Within hybrid DFT (HSE06), Zn replacing Hf near the interface of an amorphous HfO₂ layer on amorphous In₃GaZn₂O₈ (0.9 Å into the amorphous HfO2 from interface 2, at a site bonded to 8 O) (remark: one site in one model; a metastable level; this method missed its lab check; includes rebonding) is found to have a vertical CTL (-1 → -2) referenced to the VBM of a-In₃GaZn₂O₈ of 2.66 eV, an E(q = -2, geometry of q = -1) − E(q = -2, relaxed geometry) of 1.32 eV, a vertical CTL (-2 → -1) referenced to the VBM of a-In₃GaZn₂O₈ of 0.36 eV, an E(q = -1, geometry of q = -2) − E(q = -1, relaxed geometry) of 0.99 eV and a ΔQ (-1/-2) of 5.9 amu^½ Å.